First-principles data

## Si migration (inward) at Al3Ti(110) (Al termination), silicon coverage 1.4 nm⁻², from the most favorable site on the surface to the most favorable one at most 2.15 Å beneath it
RPBE on rescaled rev-vdW-DF2 geometries results
remark: not checked against measurements; metastable, as a structure with a displaced host atom lies lower; a lower minimum on the outer side makes the barrier from there higher; the saddle leads to a state with a displaced host atom
overall barrier (without zero-point energy): 1.61 eV

## outward diffusion of N at the Ru(10-11) surface, 1.5 N atoms/nm², from its most stable site up to 2.15 Å deep to that on the surface
r2SCAN+rVV10 on rescaled rev-vdW-DF2 geometries results
remark: the same calculation in rev-vdW-DF2 missed its lab check
overall barrier (without zero-point energy): 0.18 eV

## hydroxylated wurtzite ZnO(0001) with 5.6 bridging OH per nm², etch step *Zn + *OH + HI(g) → *Zn-I + H2O(g) (HI turning OH into H2O), A_cell = 1.08 nm²
rev-vdW-DF2//r2SCAN+rVV10 results
remark: not checked against measurements; a better way to the gas may need less; no saddle was found; the polar slab has an unscreened field
overall barrier (largest rise from any state to a later one, desorption included): 1.02 eV

## uncovered (010) surface of beta-phase Ga2O3, etch step (*F)(*O)2(*OH)GaF2 → the surface without it + GaF3(g) (GaF3 leaving; once the site has reacted with 3 HF), A_cell = 1.37 nm²
r2SCAN+rVV10 results
remark: not checked against measurements; it's only for a move to another site; other bonds change too; the saddle may be that of another motion; the surface is metastable, as it has a lower form
overall barrier (largest rise from any state to a later one, desorption included): 4.09 eV

## outward diffusion of O at the stepped Ir(211) surface, the most weakly bound atom of an adsorbed layer of 5.5 O atoms/nm² (4 per cell), with the others left on the surface, from its most stable site 2.15 to 4.3 Å deep to that up to 2.15 Å deep
r2SCAN+rVV10 on rescaled rev-vdW-DF2 geometries results
remark: not checked against measurements
overall barrier (without zero-point energy): 2.29 eV

## diffusion of Cl toward the bulk at the Co/Si-terminated CoSi2(110) surface, chlorine coverage 1.2 nm⁻², from the most favorable site on the surface to the most favorable one at most 2.15 Å beneath it
r2SCAN+rVV10 on rescaled rev-vdW-DF2 geometries results
remark: not checked against measurements; a lower route may have been missed; the saddle leads to a state with a displaced host atom
overall barrier (without zero-point energy): 7.09 eV

## hydroxylated m-HfO2(-111), OH_t = 2.3 nm⁻² and OH_br = 2.3 nm⁻² (t = terminal, br = bridging), reaction O-H* + O-Sn(NMe2)3* → (O)2Sn(NMe2)2* + HNMe2 (later ligand exchange; following O-H* + Sn(NMe2)4 → O-Sn(NMe2)3* + HNMe2; the grafted Sn is bonded to two O of the surface), in-plane supercell area 1.31 nm²
rev-vdW-DF2//r2SCAN+rVV10 results
remark: r2SCAN+rVV10 missed its lab check on barriers; other bonds change too
overall barrier (largest rise from any state to a later one, desorption included): 1.59 eV

## α-cristobalite SiO2(101) with 4.9 single silanols per nm², reaction O-H* + InMe2(dmp) → O-InMe(dmp)* + CH4 (first ligand exchange; dmp = 3-dimethylaminopropyl), 1.63 nm² cell
RPBE//r2SCAN+rVV10 results
remark: r2SCAN+rVV10 missed its lab check on barriers; includes a rearrangement after desorption
overall barrier (largest rise from any state to a later one, desorption included): 0.96 eV